With RPBE, we obtain for a substitutional chlorine impurity at the Σ5 (210)[001] symmetric tilt grain boundary in face-centered cubic copper (one Cl atom per 0.14 nm² of boundary, pulled along its normal at 0 K with the lateral lattice held, 30-site bicrystal 3.6 Å across at its narrowest with boundaries 12 Å apart, strain counted from the clean bicrystal's length, tension positive) (remark: not fully relaxed) a normal component of stress at 33.75% extension of 6.8 GPa, a normal component of stress at 34.5% extension of 6.8 GPa and a normal component of stress at 36% extension of 7.6 GPa.